Simulation summary

PBEsol+DMFT run on manganese titanium sulfide (Mn₂TiS₄) (Cm, #8) finished: largest lasting moment of a d shell in the paramagnet = 2.257 μB, largest instantaneous moment of a d shell = 2.761 μB
PBEsol+DMFT run on Ti₃VCo₄ intermetallic (P4/mmm, #123), (110) surface plane, thickness t = 4.1 Å finished: largest lasting moment of a d shell in the paramagnet = 0.455 μB, largest instantaneous moment of a d shell = 2.033 μB, mass enhancement of the quasiparticles = 1.363
PBEsol+DMFT run on TaCoNi₂ intermetallic, thin film exposing the (100) face, around 7 angstroms thick, outermost cobalt swapped out for manganese finished: largest lasting moment of a d shell in the paramagnet = 3.599 μB, largest instantaneous moment of a d shell = 3.733 μB
PBEsol+DMFT run on MnCr₂GeS₆ (R3, #146), P_S defect (site 2 of 2), 1 out of 18 finished: largest lasting moment of a d shell in the paramagnet = 2.938 μB, largest instantaneous moment of a d shell = 3.208 μB
PBEsol+DMFT run on W₂Mo intermetallic (I4/mmm, #139), (001) surface plane, thickness t = 9.4 Å finished: largest lasting moment of a d shell in the paramagnet = 0.040 μB, largest instantaneous moment of a d shell = 1.699 μB, mass enhancement of the quasiparticles = 1.012
PBEsol+DMFT run on tantalum molybdenum nitride (TaMoN) (Cm, #8), (010) surface plane, thickness t = 4.4 Å finished: largest lasting moment of a d shell in the paramagnet = 0.136 μB, largest instantaneous moment of a d shell = 1.782 μB, mass enhancement of the quasiparticles = 1.083
PBEsol+DMFT run on iron aluminum germanide (FeAlGe) (I4mm, #107), As_Ge defect, 1 out of 9 finished: largest lasting moment of a d shell in the paramagnet = 0.825 μB, largest instantaneous moment of a d shell = 1.802 μB
PBEsol+DMFT run on Zr2Fe2In (P4/mbm) finished: largest lasting moment of a d shell in the paramagnet = 1.087 μB, largest instantaneous moment of a d shell = 2.016 μB